Compound; Symmetry; Method; Result
tetragonal Ag2RuSc2; I4/mmm, No. 139; r2SCAN; "mean Bader basin volume (Sc) 10.8 Å³; mean Bader basin volume (Ru) 24.9 Å³; mean Bader basin volume (Ag) 21.1 Å³"
monoclinic CdAg4Ge2S7; Cc, No. 9; r2SCAN; "mean Bader basin volume (Ag) 21.9 Å³; mean Bader basin volume (Cd) 20.4 Å³; mean Bader basin volume (Ge) 13.2 Å³; mean Bader basin volume (S) 26.1 Å³"
Tl3Pb2UTe6; C2/m; r2SCAN+rVV10; "mean Bader basin volume (Tl) 32.1 Å³; mean Bader basin volume (Pb) 27.7 Å³; mean Bader basin volume (U) 22.5 Å³; mean Bader basin volume (Te) 41.5 Å³"
rhombohedral SnPu3Rb3Te8; R-3m, No. 166; r2SCAN+rVV10; "mean Bader basin volume (Rb) 30.5 Å³; mean Bader basin volume (Pu) 23.2 Å³; mean Bader basin volume (Sn) 22.6 Å³; mean Bader basin volume (Te) 49.2 Å³"
triclinic C8H14NO7V; P-1, No. 2; r2SCAN+rVV10; "mean Bader basin volume (N) 7.3 Å³; mean Bader basin volume (H) 5.9 Å³; mean Bader basin volume (V) 7.1 Å³; mean Bader basin volume (C) 7.5 Å³; mean Bader basin volume (O) 16.3 Å³"
Y3Ru2Ga9; Immm; r2SCAN; "mean Bader basin volume (Y) 15.5 Å³; mean Bader basin volume (Ru) 19.7 Å³; mean Bader basin volume (Ga) 17.8 Å³"
C10H13NO5; P-1; r2SCAN+rVV10; "mean Bader basin volume (C) 9.7 Å³; mean Bader basin volume (H) 3.8 Å³; mean Bader basin volume (O) 18.2 Å³; mean Bader basin volume (N) 12.5 Å³"
LaNi2Ga2; Fddd; r2SCAN; "mean Bader basin volume (La) 21.9 Å³; mean Bader basin volume (Ni) 15.6 Å³; mean Bader basin volume (Ga) 17.8 Å³"
monoclinic Zn3Pt4Zr2; C2/m, No. 12; r2SCAN; "mean Bader basin volume (Zr) 12.4 Å³; mean Bader basin volume (Pt) 20.5 Å³; mean Bader basin volume (Zn) 12.3 Å³"
trigonal NpTlLiI6; P-31c, No. 163; r2SCAN+U; "mean Bader basin volume (Li) 4.4 Å³; mean Bader basin volume (Tl) 34.6 Å³; mean Bader basin volume (Np) 21.5 Å³; mean Bader basin volume (I) 53.7 Å³"
cubic Co2As; Fm-3m, No. 225; r2SCAN; "mean Bader basin volume (Co) 11.6 Å³; mean Bader basin volume (As) 14.7 Å³"
tetragonal CuPdTi2; P4/mmm, No. 123; r2SCAN; "mean Bader basin volume (Ti) 11.2 Å³; mean Bader basin volume (Pd) 20.8 Å³; mean Bader basin volume (Cu) 16.1 Å³"
orthorhombic ZnRh3Mg2; Cmmm, No. 65; r2SCAN; "mean Bader basin volume (Mg) 5.0 Å³; mean Bader basin volume (Rh) 21.3 Å³; mean Bader basin volume (Zn) 11.4 Å³"
rhombohedral CuNi16La2; R3m, No. 160; r2SCAN; "mean Bader basin volume (La) 18.9 Å³; mean Bader basin volume (Ni) 12.1 Å³; mean Bader basin volume (Cu) 11.4 Å³"
Sc12Co6Pt; Im-3; r2SCAN; "mean Bader basin volume (Sc) 13.4 Å³; mean Bader basin volume (Co) 23.2 Å³; mean Bader basin volume (Pt) 39.6 Å³"
monoclinic Pt3PdTe8; C2/m, No. 12; r2SCAN+rVV10; "mean Bader basin volume (Pd) 18.5 Å³; mean Bader basin volume (Pt) 21.0 Å³; mean Bader basin volume (Te) 27.0 Å³"
monoclinic C14H8N2; C2/c, No. 15; r2SCAN+rVV10; "mean Bader basin volume (C) 10.5 Å³; mean Bader basin volume (H) 5.9 Å³; mean Bader basin volume (N) 21.5 Å³"
hexagonal Al3PtNiCoZr3; P-6, No. 174; r2SCAN; "mean Bader basin volume (Zr) 14.0 Å³; mean Bader basin volume (Co) 20.3 Å³; mean Bader basin volume (Ni) 24.6 Å³; mean Bader basin volume (Pt) 28.6 Å³; mean Bader basin volume (Al) 10.7 Å³"
orthorhombic CrW2Ta3; Cmmm, No. 65; r2SCAN; "mean Bader basin volume (Ta) 15.3 Å³; mean Bader basin volume (W) 19.1 Å³; mean Bader basin volume (Cr) 13.5 Å³"
monoclinic Mn8CrNb3; Cm, No. 8; r2SCAN; "mean Bader basin volume (Nb) 16.4 Å³; mean Bader basin volume (Cr) 13.9 Å³; mean Bader basin volume (Mn) 13.9 Å³"
rhombohedral Fe9Zr2Y; R-3m, No. 166; r2SCAN; "mean Bader basin volume (Y) 14.4 Å³; mean Bader basin volume (Zr) 14.8 Å³; mean Bader basin volume (Fe) 14.7 Å³"
monoclinic PbCo3P4O14; P21/c, No. 14; r2SCAN+U; "mean Bader basin volume (Pb) 21.3 Å³; mean Bader basin volume (Co) 9.4 Å³; mean Bader basin volume (P) 2.8 Å³; mean Bader basin volume (O) 14.1 Å³"
fluorite-type LuH2; -; r2SCAN; "mean Bader basin volume (Lu) 14.6 Å³; mean Bader basin volume (H) 8.3 Å³"
tetragonal Ga2Ir2Sc; P4/mbm, No. 127; r2SCAN; "mean Bader basin volume (Sc) 11.2 Å³; mean Bader basin volume (Ir) 21.5 Å³; mean Bader basin volume (Ga) 11.4 Å³"
Ti4Zn3In; P4/mmm; r2SCAN; "mean Bader basin volume (Ti) 12.7 Å³; mean Bader basin volume (Zn) 18.8 Å³; mean Bader basin volume (In) 23.6 Å³"
orthorhombic MgBi2O5; Pbca, No. 61; r2SCAN; "mean Bader basin volume (Bi) 16.3 Å³; mean Bader basin volume (Mg) 5.1 Å³; mean Bader basin volume (O) 14.8 Å³"
orthorhombic Ga2Ba3GeSi; Imm2, No. 44; r2SCAN; "mean Bader basin volume (Ba) 30.9 Å³; mean Bader basin volume (Ga) 25.1 Å³; mean Bader basin volume (Ge) 37.0 Å³; mean Bader basin volume (Si) 36.5 Å³"
tetragonal Pt3Ni4V; I4/mmm, No. 139; r2SCAN; "mean Bader basin volume (V) 9.3 Å³; mean Bader basin volume (Ni) 10.5 Å³; mean Bader basin volume (Pt) 16.6 Å³"
MgPaUO6; P-31c; r2SCAN; "mean Bader basin volume (Mg) 4.7 Å³; mean Bader basin volume (Pa) 15.9 Å³; mean Bader basin volume (U) 15.3 Å³; mean Bader basin volume (O) 14.3 Å³"
Sc2Cu3Ga5; Cmc21; r2SCAN; "mean Bader basin volume (Sc) 11.5 Å³; mean Bader basin volume (Cu) 15.8 Å³; mean Bader basin volume (Ga) 17.1 Å³"
orthorhombic Pd3Ba2As; Pmm2, No. 25; r2SCAN; "mean Bader basin volume (Ba) 26.8 Å³; mean Bader basin volume (Pd) 25.8 Å³; mean Bader basin volume (As) 26.1 Å³"
monoclinic MoSb2S; C2/m, No. 12; r2SCAN; "mean Bader basin volume (Mo) 14.3 Å³; mean Bader basin volume (Sb) 30.0 Å³; mean Bader basin volume (S) 23.3 Å³"